DFT results

According to DFT (LDA), Rb2AgSb (#63) ((100)-plane biaxial strain: +1.6%, cell clamped out of plane) has an average electron effective mass of 0.20 m₀.

According to DFT-PBE, In4GaAl2P7 (#160) (+1.5% [11-20] uniaxial strain) has an average electron effective mass of 0.10 m₀.

At the DFT-r2SCAN level, a two-dimensional crystal of Hf2TeSeS2 (under an in-plane biaxial strain of +1.5%) shows an average electron effective mass of 0.46 m₀.

At the PBE+D3(BJ) level, CdCl2 (cadmium dichloride) (#166) (+1% isotropic strain within the (0001) plane) shows an average electron effective mass of 0.38 m₀.

According to DFT-PBE, titanium(IV) oxide(B) (+2.4% [010] uniaxial strain) (remark: doubtful) has an average electron effective mass of 2.34 m₀. In the lab, unstrained TiO2 (anatase, I41/amd) shows an electron mass of 1 m_e (smallest effective mass, slightly oxygen-deficient).

At the DFT (LDA) level, PF4Br (#129) (lattice parameters set to PF4I values) shows an average electron effective mass of 0.72 m₀.

At the r²SCAN+D3(BJ) level, CuGaBr4 (#10) shows an average electron effective mass of 1.02 m₀.

According to DFT-PBE, Ga4AlP5 (#82) (lattice parameters set to Ga4AlAs5 values) has an average electron effective mass of 0.08 m₀.

At the DFT-r2SCAN level, InGa2AlSb4 (Pmm2) shows an average electron effective mass of 0.04 m₀.

According to DFT-PBEsol, Rb4Pd3Ni3S8 (#5) (+1% isotropic strain within the (001) plane) (remark: doubtful) has an average electron effective mass of 1.08 m₀.

At the DFT-PBEsol level, Ga4AlAs5 (I-4m2) shows an average electron effective mass of 0.03 m₀.

At the rev-vdW-DF2 level, GeBi2Sb2Te7 (P3m1) (+1.5% biaxial strain in the (0001) plane, other dimensions held) (remark: doubtful: the gap is so narrow that the bands may be inverted) shows an average electron effective mass of 0.11 m₀.

According to DFT (LDA), Sc4In2GaAlN8 (#8) (uniaxially strained by +4.5% along [010], zero transverse strain) has an average electron effective mass of 0.43 m₀.

According to DFT-r2SCAN, KTlCl2 (#164) has an average electron effective mass of 0.47 m₀.

According to PBE+D3, KNaH2Te2 (#6) (+2.4% [010] uniaxial strain) has an average electron effective mass of 0.32 m₀.

According to DFT-PBE, Ge7S3Se4 (R3m) (R3m order with 29% unlike pairs) has an average electron effective mass of 0.27 m₀.

At the DFT-PBEsol level, HfSiO4 (I41/amd) (+2.4% uniaxial strain along [100]) (remark: doubtful) shows an average electron effective mass of 3.09 m₀.

At the RPBE level, a two-dimensional crystal of Ti2SSe3 (lattice parameters set to Sn2SSe3 values) shows an average electron effective mass of 1.01 m₀.

According to PBE+D3(BJ), In2PI (#160) (remark: doubtful) has an average electron effective mass of 0.42 m₀.

At the DFT-PBE level, Cd5S3Se2 (Cm) (-1.5% biaxial strain in the (001) plane) shows an average electron effective mass of 0.09 m₀.

At the DFT-PBE level, a sheet of HfZrS4 (on the lattice of HfTiS4) (remark: doubtful) shows an average electron effective mass of 0.36 m₀.

At the DFT-PBE level, calcite-type magnesium carbonate (-1.5% isotropic strain within the (11-20) plane) shows an average electron effective mass of 1.22 m₀.

At the DFT-PBEsol level, InGaS3 (#12) (+1% isotropic strain within the (001) plane) shows an average electron effective mass of 0.12 m₀.

At the DFT-PBEsol level, Bi2WO6 (bismuth tungsten oxide) (#41) (uniaxially strained by +1.6% along [001], zero transverse strain) (remark: doubtful) shows an average electron effective mass of 1.93 m₀.

According to DFT-r2SCAN, Si5GeN8 (Pm) (+3% biaxial strain in the (001) plane) has an average electron effective mass of 0.45 m₀.

At the DFT-PBE level, SrCaSn2O6 (Fm-3m) shows an average electron effective mass of 0.19 m₀.

At the DFT-PBE level, WO3 (tungstia) (#63) shows an average electron effective mass of 0.37 m₀. Experimentally, WO3 (P21/c) has an electron mass of 0.9 m_e (298 K, approximate value).

At the LAK level, HfZr3S8 (#38) shows an average electron effective mass of 0.28 m₀.

According to PBE+D3(BJ), MoW3S6Se2 (#8) (+1.6% [001] uniaxial strain) (remark: doubtful) has an average electron effective mass of 0.55 m₀.

At the DFT-r2SCAN level, Ga8SnGeO16 (#2) (-2% isotropic strain within the (010) plane) shows an average electron effective mass of 0.28 m₀.

At the DFT-PBE level, Pb2SnSeTe2 (P-3m1) shows an average electron effective mass of 0.13 m₀.

According to DFT-PBE, ZnGa2Se4 (zinc selenogallate) (#82) (lattice parameters set to CdGa2Se4 values) has an average electron effective mass of 0.13 m₀.